Computed values

We ran HSE06 on a (010) film of YAlO3 (about 11 Å thick (on the ordered crystal's own axes)) and found that its computed band gap is 5.3 eV.

When the (001) face of triclinic Y₆CoBr₁₀ in P1̄ (8.4 Å thick film) is calculated with HISS, the computed band gap is 1.0 eV.

When monoclinic Mg₂B in C2/m is calculated with HSE12s, the computed band gap is 0.0 eV.

When the (110) face of monoclinic Sc₈C₂O in C2/m (11.2 Å thick film) is calculated with HSE06, the computed band gap is 0.0 eV.

We ran HISS+SOC on the (110) face of monoclinic BaScCuTe₃ in P2₁/m (7.6 Å thick film) and found that its computed band gap is 1.9 eV.

When Cs3Rb2CuSb2 in R-3m is calculated with WC, the computed band gap is 0.8 eV.

We ran HSE06 on the (110) face of tetragonal IrRh₂Pt in P4/mmm (7.6 Å thick film) and found that its computed band gap is 0.0 eV.

We ran PBEsol on the (100) face of tetragonal SrPdAuSi₂ in I4̄m2 (8.7 Å thick film) and found that its computed band gap is 0.0 eV.

We ran vdW-DF3-opt1 on the (0001) face of hexagonal TaZn₃ in P6₃/mmc (11.1 Å thick film) and found that its computed band gap is 0.0 eV.

We ran DD-r2SCANH on monoclinic Na₂ScSbSe₃S in Pm and found that its computed band gap is 2.1 eV.

When the (100) face of monoclinic Zr₂Pt₂Ga in C2/c (8.8 Å thick film) is calculated with HSEsol, the computed band gap is 0.0 eV.

We ran PBEsol on the (101̄0) face of hexagonal Y₃PtAl₃Ge₂ in P6̄2m (18.0 Å thick film) and found that its computed band gap is 0.0 eV.

When the (100) face of orthorhombic PbCd₄Te₅ in Imm2 (6.9 Å thick film) is calculated with vdW-DF3-opt2, the computed band gap is 1.1 eV.

We ran HSE06 on the (001) face of monoclinic Cr₂AgS₄ in C2/m (15.8 Å thick film) and found that its computed band gap is 0.0 eV.

When the (112̄0) face of rhombohedral MgTiN₂ in R3̄m (7.5 Å thick film) is calculated with PBEsol, the computed band gap is 0.5 eV.

When Pt4CuAgGa2 in Cmmm is calculated with PBEsol, the computed band gap is 0.0 eV.